DFT results

[PBEsol] CaTiF6 (R-3), neutral Ca vacancy, 32-atom cell, from the pure elements: energy of formation = 14.9 eV
[r2SCAN] CuIr2Sc3 (Cmmm, No. 65), neutral Sc vacancy defect (Vac_{Sc}) (14-fold site), 24-atom cell, chemical potentials of the pure elements: energy of formation = 3.7 eV
[MACE-MPA-0+D3(BJ) (machine-learned potential)] MgZrTa2O8 (P2), neutral O vacancy (site 4 of 4), 24-atom cell, from the pure elements: energy of formation = 6.2 eV
[MACE-MPA-0 (machine-learned potential)] Zn2Ni9Fe (P4/mmm, No. 123), neutral Fe-on-Zn antisite (Fe_{Zn}), 48-atom cell, chemical potentials of the pure elements: energy of formation = 0.0 eV
[AM05] Nb3ZrC4 (R-3m, No. 166), neutral Zr vacancy defect (Vac_{Zr}), 32-atom cell, chemical potentials of the pure elements (remark: doubtful: it includes the strain energy of another functional's geometry): energy of formation = 7.1 eV
[LDA] Sn3Ge7Si6 (R3m, No. 160), neutral interstitial Ge (Ge_{i}), 48-atom cell, chemical potentials of the pure elements (remark: doubtful: it includes the strain energy of another functional's geometry): energy of formation = 2.6 eV
[r2SCAN] SnYMg2N (P4/mmm, No. 123), neutral Sn-on-Mg antisite (Sn_{Mg}), 30-atom cell, chemical potentials of the pure elements: energy of formation = 2.5 eV
[r2SCAN] Sn2GeSi11 (Cm), neutral Si vacancy (site 3 of 11), 42-atom cell, from the pure elements (remark: doubtful: it includes the strain energy of another functional's geometry): energy of formation = 2.0 eV
[r2SCAN] Sc2RhIn8 (P4/mmm), neutral In vacancy (site 2 of 3), 33-atom cell, from the pure elements: energy of formation = 0.8 eV
[r²SCAN+D4] ZnHg5Te6 (P3m1, No. 156), neutral Te vacancy defect (Vac_{Te}) (site 6 of 6), 48-atom cell, chemical potentials of the pure elements (remark: doubtful: it includes the strain energy of another functional's geometry): energy of formation = 1.5 eV
[PET-OMAD-S (machine-learned potential)] HfTi5Ga6 (Immm), neutral Ga vacancy (next to 4 Ga, 2 Hf and 6 Ti), 36-atom cell, from the pure elements: energy of formation = 2.4 eV
[r2SCAN] Ge7S2Se2Te3 (Cm, No. 8), neutral Cu interstitial defect (Cu_{i}), 56-atom cell, chemical potentials of the pure elements (remark: doubtful: it includes the strain energy of another functional's geometry): energy of formation = 1.8 eV
[r2SCAN] Fe2Cr3MgO8 (R3m, No. 160), neutral Fe vacancy defect (Vac_{Fe}) (6-fold site), 28-atom cell, chemical potentials of the pure elements (remark: doubtful: the reference from which the result counts may be unsound): energy of formation = 1.5 eV
[HSE06] BiK3As6Se12 (P-3, No. 147), neutral interstitial Se (Se_{i}), 44-atom cell, chemical potentials of the pure elements (remark: doubtful: it includes the strain energy of another functional's geometry): energy of formation = 0.7 eV
[PBEsol] AlHf2N (R-3m, No. 166), neutral interstitial Al (Al_{i}), 28-atom cell, chemical potentials of the pure elements: energy of formation = 2.3 eV
[PET-MAD-S 1.6 (machine-learned potential)] Zn2Cd5Se3Te4 (P1, No. 1), neutral Zn-on-Te antisite (Zn_{Te}) (site 3 of 4), 28-atom cell, chemical potentials of the pure elements: energy of formation = 3.4 eV